First-principles data

Formula	Space group	Theory	Result
Ca2Fe7O11	C2/m	r2SCAN+U	electron density of states mass 4.8 m_e; effective density of conduction states at 300 K 2.7e+20 per cm³; distance to the next conduction band of its spin 0.00 eV; hole mass 5.1 m_e; hole density of states mass 10 m_e; effective density of valence states at 300 K 8.2e+20 per cm³
CdAg<sub>2</sub>TlCl<sub>8</sub>	#10	r2SCAN+rVV10	electron density of states mass 10 m_e; effective density of conduction states at 300 K 8.1e+20 per cm³; distance to the next conduction band of its spin 0.91 eV; hole mass 6.4 m_e; hole density of states mass 9.7 m_e; effective density of valence states at 300 K 7.6e+20 per cm³
RbAsIF<sub>3</sub>	#2	DFT (r2SCAN)	electron density of states mass 3.1 m_e; effective density of conduction states at 300 K 1.4e+20 per cm³; distance to the next conduction band 0.00 eV; hole mass 5.5 m_e; hole density of states mass 8.2 m_e; effective density of valence states at 300 K 5.9e+20 per cm³
K2CuAuBr6	I4/mmm	r2SCAN+rVV10	electron density of states mass 1.6 m_e; effective density of conduction states at 300 K 5.1e+19 per cm³; distance to the next conduction band 2.73 eV; hole mass 0.26 m_e; hole density of states mass 0.87 m_e; effective density of valence states at 300 K 2e+19 per cm³
PbRb<sub>4</sub>P<sub>2</sub>Se<sub>8</sub>	#72	r2SCAN+rVV10	electron density of states mass 2.2 m_e; effective density of conduction states at 300 K 8e+19 per cm³; distance to the next conduction band 0.01 eV; hole mass 4.0 m_e; hole density of states mass 4.5 m_e; effective density of valence states at 300 K 2.4e+20 per cm³
Rb<sub>2</sub>(C<sub>6</sub>HO<sub>4</sub>Cl<sub>2</sub>)<sub>2</sub>(C<sub>6</sub>H<sub>2</sub>O<sub>4</sub>Cl<sub>2</sub>)·6H<sub>2</sub>O	#2	r2SCAN+rVV10	electron density of states mass 12 m_e; effective density of conduction states at 300 K 1e+21 per cm³; distance to the next conduction band 0.07 eV; hole mass 3.7 m_e; hole density of states mass 5.8 m_e; effective density of valence states at 300 K 3.5e+20 per cm³
lutetium oxyselenide	#164	DFT (r2SCAN)	electron density of states mass 0.49 m_e; effective density of conduction states at 300 K 8.7e+18 per cm³; distance to the next conduction band 1.82 eV; hole mass 0.72 m_e; hole density of states mass 2.0 m_e; effective density of valence states at 300 K 7.3e+19 per cm³
CoSb<sub>2</sub>S<sub>2</sub>O<sub>4</sub>F<sub>12</sub>	#2	r2SCAN+U+rVV10	electron density of states mass 8.3 m_e; effective density of conduction states at 300 K 6e+20 per cm³; distance to the next conduction band of its spin 0.05 eV; distance to the conduction bottom of the other spin 0.01 eV; hole density of states mass 19 m_e; effective density of valence states at 300 K 2e+21 per cm³
PbAgSr<sub>2</sub>Cl<sub>8</sub>	#2	r2SCAN+rVV10	electron density of states mass 7.3 m_e; effective density of conduction states at 300 K 4.9e+20 per cm³; distance to the next conduction band of its spin 3.11 eV; hole mass 26 m_e; hole density of states mass 12 m_e; effective density of valence states at 300 K 1e+21 per cm³
EuSO<sub>5</sub>H	#14	DFT (r2SCAN)	electron density of states mass 18 m_e; effective density of conduction states at 300 K 1.9e+21 per cm³; distance to the next conduction band of its spin 0.00 eV; distance to the conduction bottom of the other spin 3.89 eV; hole mass 11 m_e; hole density of states mass 11 m_e
IrCaBa<sub>3</sub>O<sub>6</sub>	#167	DFT (r2SCAN)	electron density of states mass 4.1 m_e; effective density of conduction states at 300 K 2.1e+20 per cm³; distance to the next conduction band of its spin 0.00 eV; distance to the conduction bottom of the other spin 2.33 eV; hole mass 3.7 m_e; hole density of states mass 4.3 m_e
RuTmF<sub>7</sub>	#11	DFT (r2SCAN)	electron density of states mass 22 m_e; effective density of conduction states at 300 K 2.5e+21 per cm³; distance to the next conduction band of its spin 0.00 eV; hole mass 6.8 m_e; hole density of states mass 8.1 m_e; effective density of valence states at 300 K 5.8e+20 per cm³
Pt<sub>3</sub>Fr<sub>2</sub>S<sub>4</sub>	#69	r2SCAN+rVV10	electron density of states mass 4.2 m_e; effective density of conduction states at 300 K 2.2e+20 per cm³; distance to the next conduction band 0.16 eV; hole mass 1.8 m_e; hole density of states mass 1.6 m_e; effective density of valence states at 300 K 5.3e+19 per cm³
C<sub>33</sub>H<sub>34</sub>BLiN<sub>2</sub>O<sub>6</sub>	#1	r2SCAN+rVV10	electron density of states mass 10 m_e; effective density of conduction states at 300 K 7.9e+20 per cm³; distance to the next conduction band 0.46 eV; hole mass 13 m_e; hole density of states mass 8.0 m_e; effective density of valence states at 300 K 5.6e+20 per cm³
scandium phosphate	#181	DFT (r2SCAN)	electron density of states mass 3.1 m_e; effective density of conduction states at 300 K 1.4e+20 per cm³; distance to the next conduction band 0.01 eV; hole mass 5.1 m_e; hole density of states mass 9.5 m_e; effective density of valence states at 300 K 7.3e+20 per cm³
Na4TcO5	P-1	DFT (r2SCAN)	electron density of states mass 12 m_e; effective density of conduction states at 300 K 1.1e+21 per cm³; distance to the next conduction band of its spin 0.00 eV; hole density of states mass 20 m_e; effective density of valence states at 300 K 2.3e+21 per cm³; distance to the next valence band of its spin 0.00 eV
InSiTe	#166	r2SCAN+rVV10	electron density of states mass 0.36 m_e; effective density of conduction states at 300 K 5.5e+18 per cm³; distance to the next conduction band 1.10 eV; hole mass 0.28 m_e; hole density of states mass 0.52 m_e; effective density of valence states at 300 K 9.4e+18 per cm³
Y<sub>3</sub>LaN<sub>4</sub>	#13	DFT (r2SCAN)	electron density of states mass 0.39 m_e; effective density of conduction states at 300 K 6.1e+18 per cm³; distance to the next conduction band 0.00 eV; hole mass 0.63 m_e; hole density of states mass 1.8 m_e; effective density of valence states at 300 K 5.9e+19 per cm³
AcCoF6	C2/m	r2SCAN+U	electron density of states mass 22 m_e; effective density of conduction states at 300 K 2.5e+21 per cm³; distance to the next conduction band of its spin 0.00 eV; hole mass 19 m_e; hole density of states mass 14 m_e; effective density of valence states at 300 K 1.3e+21 per cm³
C<sub>11</sub>H<sub>15</sub>N<sub>3</sub>O<sub>3</sub>S	#2	r2SCAN+rVV10	electron density of states mass 3.6 m_e; effective density of conduction states at 300 K 1.7e+20 per cm³; distance to the next conduction band 0.24 eV; hole mass 8.7 m_e; hole density of states mass 7.8 m_e; effective density of valence states at 300 K 5.5e+20 per cm³
C<sub>13</sub>H<sub>11</sub>N<sub>7</sub>O<sub>3</sub>	#13	r2SCAN+rVV10	electron density of states mass 7.8 m_e; effective density of conduction states at 300 K 5.4e+20 per cm³; distance to the next conduction band 0.00 eV; hole density of states mass 21 m_e; effective density of valence states at 300 K 2.4e+21 per cm³; distance to the next valence band 0.00 eV
C12H13N5O2	P-1	r2SCAN+rVV10	electron density of states mass 8.6 m_e; effective density of conduction states at 300 K 6.3e+20 per cm³; distance to the next conduction band 0.00 eV; hole density of states mass 35 m_e; effective density of valence states at 300 K 5.1e+21 per cm³; distance to the next valence band 0.00 eV
IrTl<sub>2</sub>LiCl<sub>6</sub>	#164	r2SCAN+rVV10	electron density of states mass 2.7 m_e; effective density of conduction states at 300 K 1.1e+20 per cm³; distance to the next conduction band 0.47 eV; hole mass 2.4 m_e; hole density of states mass 6.4 m_e; effective density of valence states at 300 K 4.1e+20 per cm³
NbKB<sub>2</sub>O<sub>6</sub>	#31	DFT (r2SCAN)	electron density of states mass 1.7 m_e; effective density of conduction states at 300 K 5.7e+19 per cm³; distance to the next conduction band 0.16 eV; hole mass 2.3 m_e; hole density of states mass 5.8 m_e; effective density of valence states at 300 K 3.5e+20 per cm³